Simulation summary

compound & symmetry & system & theory & result \\
\hline
LiInI & P-1 & wavelength: 633, thickness: 10 & r2SCAN, from the optical spectrum & intraband plasma energy ħω_p 4.97 eV \\
Sm3BiO7 & Amm2 & - & DFT-r2SCAN & static relative permittivity 30.1 \\